DFT results

At the r2SCAN meta-GGA level, neutral V_Ca in CaTi₂Ir₂ [I4/mmm] (25-atom cell, from the pure elements) shows a ΔEf of 3.47 eV.
According to MACE-MPA-0 (machine-learned potential), neutral V_Ag (next to 9 Ag and 3 Au) in AuAg₃ [C2/m] (36-atom cell, Ag-rich) has a ΔEf of 0.70 eV.
According to GAM, a neutral S vacancy (next to 2 Pb, 3 Rb and 1 Th) in Rb2ThPbS4 [P2/m] (32-atom cell, from the pure elements) (remark: doubtful: it includes the strain energy of another functional's geometry) has a ΔEf of 3.28 eV.
According to vdW-DF-cx, a neutral H interstitial in PbPo [Fm-3m] (32-atom cell, Po-rich) (remark: doubtful: it includes the strain energy of another functional's geometry) has a ΔEf of 1.52 eV.
At the HSE06 hybrid DFT level, neutral Ga_Al in chalcopyrite GaAlAs₂ (40-atom cell, from the pure elements) shows a ΔEf of 0.32 eV.
At the AM05 level, neutral Ag_Pt in PtAgCu₃ [I4mm] (25-atom cell, from the pure elements) (remark: doubtful: it includes the strain energy of another functional's geometry) shows a ΔEf of 0.18 eV.
At the AM05 level, neutral Se_Pt (6-fold site) in Pt₂AgSe₃ [P3̄m1] (36-atom cell, from the pure elements) (remark: doubtful: it includes the strain energy of another functional's geometry) shows a ΔEf of 0.56 eV.
At the r2SCAN+SOC level, neutral Asᵢ in CsKZn₂As₂ [P3̄m1] (24-atom cell, from the pure elements) (remark: doubtful: it includes the strain energy of another functional's geometry) shows a ΔEf of 1.56 eV.
According to GGA-PBEsol, neutral V_Ag in Mg₂NiAg [Fm3̄m] (32-atom cell, from the pure elements) has a ΔEf of 0.70 eV.
According to SevenNet-l3i5 (machine-learned potential), neutral V_Bi in Mg₂BiO₄ [I4₁/amd] (28-atom cell, from the pure elements) has a ΔEf of 6.55 eV.
At the r2SCAN+rVV10 level, neutral Te_Mo (site 2 of 3) in TaMo₃Se₇Te [P3m1] (36-atom cell, from the pure elements) shows a ΔEf of 4.84 eV.
At the r2SCAN meta-GGA level, neutral V_Fe in CoFe [P6̄m2] (36-atom cell, Co-rich) shows a ΔEf of 1.37 eV.
At the GGA-PBEsol level, neutral V_Zr in ZrPd₆Zn [P4/mmm] (32-atom cell, from the pure elements) shows a ΔEf of 5.37 eV.
According to r2SCAN meta-GGA, neutral Li_Tc in LiTcF₆ [Fm3̄m] (32-atom cell, from the pure elements) has a ΔEf of 8.87 eV.
According to GGA-PBEsol, neutral V_In (next to 3 Ca, 6 In and 3 Pd) in CaPdIn₄ [P2₁/m] (24-atom cell, from the pure elements) has a ΔEf of 1.63 eV.
According to DFT-LDA, neutral Al_Cu in CuCdAlS₃ [Cm] (36-atom cell, from the pure elements) (remark: doubtful: it includes the strain energy of another functional's geometry) has a ΔEf of 1.66 eV.